{"compound": "Mg2Au6Sn", "space_group": "No. 12", "method": "r²SCAN", "mean interband ε″ (800–2500 nm)": 52}
{"compound": "La3Rh9Sn3Si2", "space_group": "No. 189", "method": "r²SCAN", "mean interband ε″ (800–2500 nm)": 36}
{"compound": "Y3CuGa3Ge2", "space_group": "P-62m", "method": "r²SCAN", "mean interband ε″ (800–2500 nm)": 32}
{"compound": "La3Au2Zn2Si4", "space_group": "No. 71", "method": "r²SCAN", "mean interband ε″ (800–2500 nm)": 24}
{"compound": "Ti5RuIr4", "space_group": "No. 123", "method": "r²SCAN", "mean interband ε″ (800–2500 nm)": 26}
{"compound": "YIrSn", "space_group": "No. 189", "method": "r²SCAN", "mean interband ε″ (800–2500 nm)": 21}
{"compound": "NiRu2Ir6", "space_group": "C2/m", "method": "r²SCAN", "mean interband ε″ (800–2500 nm)": 124}
{"compound": "Ce2Ni2Sn", "space_group": "No. 71", "method": "r²SCAN", "mean interband ε″ (800–2500 nm)": 35}
{"compound": "ZrIrCu2", "space_group": "No. 139", "method": "r²SCAN", "mean interband ε″ (800–2500 nm)": 12}
{"compound": "Sr2Au4Zn2Ga", "space_group": "No. 139", "method": "r²SCAN", "mean interband ε″ (800–2500 nm)": 27}
{"compound": "La2Ir5P3", "space_group": "No. 72", "method": "r²SCAN", "mean interband ε″ (800–2500 nm)": 35}
{"compound": "CaYbAsBr", "space_group": "No. 160", "method": "r2SCAN+rVV10", "mean interband ε″ (800–2500 nm)": 4.2}
{"compound": "Ba2ScInO6", "space_group": "No. 225", "method": "r²SCAN", "mean interband ε″ (800–2500 nm)": 4.2}
{"compound": "Ag2Au8Al3", "space_group": "No. 65", "method": "r²SCAN", "mean interband ε″ (800–2500 nm)": 45}
{"compound": "Ti2NbZn2", "space_group": "No. 2", "method": "r²SCAN", "mean interband ε″ (800–2500 nm)": 45}
{"compound": "La2RhAuC", "space_group": "No. 123", "method": "r²SCAN", "mean interband ε″ (800–2500 nm)": 21}
{"compound": "HfTiInC", "space_group": "No. 164", "method": "r²SCAN", "mean interband ε″ (800–2500 nm)": 23}
{"compound": "La6CoRh2Ir", "space_group": "No. 146", "method": "r²SCAN", "mean interband ε″ (800–2500 nm)": 33}
{"compound": "Y2Pt3ZnGe4", "space_group": "No. 115", "method": "r²SCAN", "mean interband ε″ (800–2500 nm)": 28}
{"compound": "NdSbTe", "space_group": "P4/nmm", "method": "r2SCAN+rVV10", "mean interband ε″ (800–2500 nm)": 10}
{"compound": "VFe5Al4", "space_group": "P4/mmm", "method": "r²SCAN", "mean interband ε″ (800–2500 nm)": 37}
{"compound": "Hf2PtAl2", "space_group": "No. 127", "method": "r²SCAN", "mean interband ε″ (800–2500 nm)": 20}
{"compound": "ZrRhZn2", "space_group": "Pmmn", "method": "r²SCAN", "mean interband ε″ (800–2500 nm)": 19}
{"compound": "Ta3PdN", "space_group": "No. 63", "method": "r²SCAN", "mean interband ε″ (800–2500 nm)": 45}